Computed values

1. AlGa2ScN4 (Amm2, No. 38), Se_N (next to 1 Al, 2 Ga and 1 Sc), substitution level 1/16: HSE06 calculated largest E_g near the Fermi energy 2.823 eV, calculated HOMO-LUMO gap 0.000 eV
2. CrVTi4N6 (C2/m, No. 12), neutral Va_Ti (site 2 of 2), supercell of 24 atoms: PBEsol (remark: doubtful) DOS near E_F (about ±0.4 eV) 0.414 states/eV per atom, DOS spin polarization near E_F 1.13 %, total spin magnetic moment of the cell 2.213 μ_B, maximum spin magnetic moment on a single atom 1.689 μ_B
3. Cu2Co3 (Cm, No. 8), Zn_Cu (next to 10 Co and 2 Cu), substitution level 1/12: PET-OMat-S (machine-learned potential) ΔE_sub -0.29 eV
4. SnRhZrLi(110) surface (F-43m, No. 216), film thickness 9.0 Å: N12 (remark: doubtful: it includes the strain energy of another functional's geometry) surface energy σ 1.96 J/m2
5. InTiSc2O (P4/mmm, No. 123): HSE06 DOS near E_F (about ±0.4 eV) 0.494 states/eV per atom, DOS spin polarization near E_F 0.84 %, maximum spin magnetic moment on a single atom 0.898 μ_B
6. PtSe4 (P21/c, No. 14), sheet, 1-layer: r²SCAN+D3(BJ)+SOC (remark: doubtful: it includes the strain energy of another functional's geometry) formation energy -0.10 eV/atom
7. Zn2SnTe4 (Fmm2): PET-OMAD-S (machine-learned potential) (remark: doubtful: the cell isn't fully relaxed) mean atomic volume 30.8 Å^3/atom
8. BiRh2PS2 (P21, No. 4): MACE-MPA-0+D3(BJ) (machine-learned potential) bulk elastic modulus 148 GPa
9. Nb3K2RbO9 (P3m1, No. 156): PBEsol mean atomic volume 13.0 Å^3/atom
10. In3Te(001) surface (Pnma, No. 62), film thickness 9.7 Å: LDA vacuum work function 4.14 eV
11. Ti3Nb2C5 (C2/m, No. 12): r2SCAN calculated band-gap energy 0.00 eV
12. AuPd2Ba(10-10) surface (R-3m, No. 166), film thickness 4.0 Å: r2SCAN surface energy σ 1.01 J/m2
13. Ga2Mg2S5 (P-3m1, No. 164), sheet, layer count 2: LDA cleavage energy E_cl 0.14 J/m2
14. Mo2Ge3(001) surface (C2/m, No. 12), film thickness 8.0 Å: HSE06 (remark: doubtful: it includes the strain energy of another functional's geometry) surface energy σ 1.72 J/m2
15. PtCuMo6 (Pm-3, No. 200): EAM (force field) mean atomic volume 15.7 Å^3/atom
16. MoZr2Si2 (P4/mbm, No. 127): OFR2 DOS near E_F (about ±0.4 eV) 0.399 states/eV per atom
17. ZnGeO3 (Pnma), Si substituting for Ge, 1 in 8: mBEEF (remark: doubtful: it includes the strain energy of another functional's geometry) ΔE_sub -2.66 eV
18. La3RhAl3Ge2 (P31m), neutral Ge vacancy, 27-atom cell, from the pure elements: PBEsol formation energy E_f 2.23 eV
19. Bi2Rh3S2 (I213, No. 199), Se_S, substitution level 1/8: r²SCAN+SOC (remark: doubtful: it includes the strain energy of another functional's geometry) ΔE_sub 0.22 eV
20. Cu2BeSiS4 (I-42m, No. 121), Pb_Cu, substitution level 1/10: optB86b-vdW (remark: doubtful) total spin magnetic moment of the cell 0.156 μ_B, maximum spin magnetic moment on a single atom 0.026 μ_B
21. YAG (Y3Al5O12) (Ia-3d), Hf substituting for Y, 1 in 12: SevenNet-0 (machine-learned potential) ΔE_sub 0.72 eV
22. ZnCsAs (P63/mmc, No. 194), neutral Zn_As, 24-atom supercell, elemental reference states: SevenNet-l3i5 (machine-learned potential) formation energy E_f 1.62 eV
23. Cd7HgSe7Te (Cm), neutral Cd vacancy (site 1 of 7), 32-atom cell, from the pure elements: r²SCAN+rVV10 (remark: doubtful: it includes the strain energy of another functional's geometry) formation energy E_f 3.33 eV
24. CdI2-type HfTe2, Ga_Hf, substitution level 1/9: PET-OMat-S (machine-learned potential) (remark: doubtful: it includes the strain energy of another functional's geometry) ΔE_sub 2.52 eV
25. Sn2GaY2 (C2/m, No. 12): r2SCAN DOS near E_F (about ±0.4 eV) 0.480 states/eV per atom, isotropic shear modulus μ (Hill approximation) 32.73 GPa, isotropic Young's modulus in the Voigt–Reuss–Hill (VRH) scheme 84.48 GPa, Poisson's ratio (Voigt–Reuss–Hill average) 0.290, longitudinal acoustic velocity (polycrystalline average) 4.192 km/s, transverse sound velocity v_t of the polycrystalline aggregate 2.278 km/s
26. Bi2Ru (Pnnm, No. 58): r2SCAN mean atomic volume 24.1 Å^3/atom
27. AuKO2(100) surface (Cmcm, No. 63), film thickness 6.5 Å: HSE06 mean nearest-neighbour distance 2.141 angstrom, slab thickness between the outermost nuclei 4.299 angstrom, minimum interatomic distance 1.987 angstrom
28. Pd2SrBaP2(11-20) surface (P-3m1, No. 164), film thickness 8.3 Å: HSE06 (remark: doubtful: it includes the strain energy of another functional's geometry) surface energy σ 0.93 J/m2
29. Mo3S3SeTe2 (Cm, No. 8), sheet, 1-layer: LDA (remark: doubtful) valence band maximum below the vacuum level 5.18 eV
30. GaAl3P2As2 (R3m), neutral Ga vacancy, 32-atom cell, from the pure elements: PBEsol (remark: doubtful) formation energy E_f 4.33 eV
31. Al5NiHf (P4/mmm, No. 123), neutral H_i, supercell of 28 atoms: r2SCAN DOS near E_F (about ±0.4 eV) 0.305 states/eV per atom
32. Sc2Hf2N3 (C2/m), (001) surface, 10.8 Å film: HSE06 vacuum work function 3.01 eV